{"formula": "spinel zinc rhodate", "case": "(111) surface plane", "xc": "r²SCAN+rVV10", "remark": "may be polar", "surface formation energy [J m⁻²]": 2.1}
{"formula": "tetragonal Fe3Rh", "sg": "P4/mmm", "case": "(101) surface plane", "xc": "r2SCAN meta-GGA", "surface formation energy [J m⁻²]": 2.6}
{"formula": "tetragonal Ta4NiGa", "sg": "P4/nbm", "case": "(001) surface plane, different cut, spin-unpolarized", "xc": "r2SCAN meta-GGA", "surface formation energy [J m⁻²]": 2.7}
{"formula": "Heusler MgNi2In", "case": "(221) surface plane, spin-restricted", "xc": "DFT (PBEsol)", "surface formation energy [J m⁻²]": 1.5}
{"formula": "monoclinic C4S2F12", "sg": "P2_1/c", "case": "(011) surface plane", "xc": "r²SCAN+D4", "surface formation energy [J m⁻²]": 0.1}
{"formula": "monoclinic Ca2CrNbO6", "sg": "P2_1/c", "case": "(10-1) surface plane", "xc": "r2SCAN meta-GGA", "surface formation energy [J m⁻²]": 1.5}
{"formula": "tetragonal Al2GeTe", "sg": "I-42d", "case": "(102) surface plane", "xc": "r2SCAN meta-GGA", "surface formation energy [J m⁻²]": 0.7}
{"formula": "NaCl-type dysprosium monophosphide", "case": "(100) surface plane", "xc": "r2SCAN meta-GGA", "surface formation energy [J m⁻²]": 0.8}
{"formula": "orthorhombic MgGeN2", "sg": "Pna21", "case": "(010) surface", "xc": "r²SCAN+rVV10", "surface formation energy [J m⁻²]": 2.1}
{"formula": "Tl-1201 (TlSr2CuO5)", "sg": "P4/mmm", "case": "(111) surface", "xc": "r2SCAN meta-GGA", "surface formation energy [J m⁻²]": 0.9}
{"formula": "tetragonal CaMnGe", "sg": "P4/nmm", "case": "(001) surface plane", "xc": "r2SCAN meta-GGA", "surface formation energy [J m⁻²]": 0.5}
{"formula": "hexagonal ScMn6Ge6", "sg": "P6/mmm", "case": "(10-11) surface plane", "xc": "r2SCAN meta-GGA", "surface formation energy [J m⁻²]": 1.5}
{"formula": "LaIn2Br5", "sg": "Pnma", "case": "(100) surface", "xc": "r2SCAN meta-GGA", "surface formation energy [J m⁻²]": 0.1}
{"formula": "antiperovskite Na3OCl", "case": "(210) surface plane", "xc": "r2SCAN meta-GGA", "surface formation energy [J m⁻²]": 0.6}
{"formula": "ZnIn2SnP4", "sg": "I-4", "case": "(110) surface", "xc": "r2SCAN meta-GGA", "remark": "may be polar", "surface formation energy [J m⁻²]": 0.8}
{"formula": "triclinic P4O7Se", "sg": "P-1", "case": "(011) surface plane", "xc": "r²SCAN+D4", "surface formation energy [J m⁻²]": 0.2}